reaction Ru(cyclo[CH2CHCHCHCHCH])* → Ru* + cyclo[CH2CHCHCHCHCH]* on Ru(0001) precovered with 9.8 O per nm², 1.02 nm² cell by harmonic transition-state theory on rev-vdW-DF2 (remark: this method missed its lab check on clean surfaces' barriers; the layer rearranges into a higher form than its reference, and a lower one may exist; an adsorbed state may be short-lived; the barrier may be too high, as the path starts above the reactants' lowest state; DFT didn't follow the whole path) -> log10 k_b (s⁻¹ per site, unit coverages) at 300 °C -3.8
reaction Ir(EtCp)(cod)* → Ir(cod)* + (EtCp)* on Ir(111), cod: 1,5-cyclooctadiene by harmonic transition-state theory on RPBE//rev-vdW-DF2 (remark: the saddle is mainly another motion than the bond's breaking) -> log10 k_b (s⁻¹ per site, unit coverages) at 300 °C -12.9, log10 of the reactive uptake coefficient per gas-surface collision at T = 300 °C -18.6